Within rev-vdW-DF2, an adlayer of tmeda on Si-terminated CoSi2(111) (1.49 nm² cell, tmeda: tetramethylethylenediamine) (remark: not checked against measurements) is found to have a mean adsorption energy (per adsorbate, negative for favorable adsorption) at a surface density of 0.7 nm⁻² of -1.73 eV, a mean adsorption energy (per adsorbate, negative for favorable adsorption) at a surface density of 1.3 nm⁻² of -1.53 eV and a mean adsorption energy (per adsorbate, negative for favorable adsorption) at a surface density of 2.7 nm⁻² of -1.26 eV.
An In atom (bonded to 5 O; to 6 O without the defect; 2.60 Å from the defect) at interstitial H (charge -1; as a hydroxyl; nearest metals In at 2.6 Å, In at 2.7 Å, In at 2.8 Å, In at 2.9 Å and In at 3.1 Å) in amorphous In-Ga mixed oxide with a molar In-to-Ga ratio of 3:1 was studied in DFT (r2SCAN) (remark: such values missed their lab check, which had only other elements; a learned potential made the glass; it may ionize in a larger cell; metals trap two of the electrons, and in HSE06 such forms are almost never as stable as charge +1), where its QCC C_Q for In-115 equals 309 MHz and its EFG asymmetry parameter η equals 0.43.
Sn on Ga's site with added F near the interface of amorphous SiO2 on amorphous InGaZnO4 (model 2) (at a depth of 2.5 Å in amorphous InGaZnO4 from interface 1) was studied in HISS (remark: one site in one model; shallow levels aren't counted; includes a wider rearrangement of the stack; its depth differs with its charge), where its equilibrium charge state for EF = E_VBM of a-InGaZnO4 equals 2 e and its equilibrium charge state at EF = EC in a-InGaZnO4 equals 0.00 e.
the aqueous [MoOF5]²⁻ ion (doublet state, octahedral geometry) was studied in ωB97M-V/SMD//B3LYP-D4 with no outer waters, where its Mo–F Wiberg bond index (min) equals 0.40, its maximum Mo–F bond order (Wiberg) equals 0.51 and its Mo–oxo Wiberg bond index equals 1.84.
gaseous ZnH(iPr) (name: hydrido(isopropyl)zinc) was studied in B2GP-PLYP-D3(BJ)//ωB97X-D3(BJ) (remark: not checked against measurements), where its vertical IE equals 8.95 eV and its AIE equals 8.31 eV.
Within DFT (r2SCAN), an O atom (bonded to 3 In and 1 Ga at 1.84 to 2.55 Å) in a-InGaZnO4 cooled at a rate of 3 × 10¹² K/s (melt-quench model no. 7, without defects) (remark: such values missed their lab check; a learned potential made the glass) is found to have a C_Q(¹⁷O) of 3.59 MHz and an EFG asymmetry parameter η of 0.26.
Dicarbonyl(cyclopentadienyl)(ethyl)ruthenium adsorbed on a full inhibitor layer of acetylacetone (enol) (bound by Hacac → C5H7O2* + ½ H2; 2.5 per nm²), less one molecule per cell, on pristine Ru(0001) (1.57 nm² supercell) was studied in rev-vdW-DF2//r²SCAN+rVV10 (remark: not checked against measurements; it binds more strongly between the inhibitors), where its molecular ΔE_ads (negative for binding) equals -0.75 eV.
an isolated system of one neutral vanadium atom and one neutral manganese atom (lowest-energy spin-unrestricted solution found) was studied in scalar-relativistic Hartree-Fock (remark: unlike r2SCAN's), where its difference between the numbers of majority- and minority-spin electrons at 0.2 Å equals 2 and its difference between the numbers of majority- and minority-spin electrons at 0.5 Å equals 4.
The band of the Si-H stretch of SiH bonded to Ge and two Si (one mode per cell) at the reacting site before the step H* + Cl* → HCl(g) (at the two atoms of one dimer (Si-H and Ge-Cl)) on (001)-oriented silicon (2×1 surface, bare apart from the active site) (cell area 2.4 nm²) was studied in DFT (PBEsol), where its average length of the stretching bonds equals 1.503 Å.
Within RPBE-D3//r²SCAN+rVV10, benzene adsorbed on 4H-SiC(0001), with one OH on each top Si atom (molecular adsorption, coverage 1.02 nm⁻²) (remark: not checked against measurements; an idealized termination) is found to have an adsorbate binding energy Eb (more negative = stronger binding) of -0.41 eV.
Within transition-state theory on PBE0-D3(BJ), the gas-phase reaction Ge(NHMe)4 → GeH(NHMe)3 + HN=CH2 (remark: not checked against measurements) is found to have a log10 k∞ (s⁻¹) at 200 °C of -20.6, a log10 k∞ (s⁻¹) at 300 °C of -14.7 and a log10 k∞ (s⁻¹) at 400 °C of -10.6.
An O atom (bonded to 4 In; to 3 In without the defect; 3.67 Å from the defect) at interstitial H (charge +1; as a hydroxyl; nearest metals Zn at 2.6 Å, In at 2.7 Å, Zn at 2.8 Å, In at 2.9 Å and In at 3.2 Å) in amorphous In-Zn mixed oxide with a molar In-to-Zn ratio of 5:1 was studied in DFT (r2SCAN) (remark: such values missed their lab check; a learned potential made the glass), where its C_Q(¹⁷O) equals 3.93 MHz and its EFG asymmetry parameter η equals 0.55.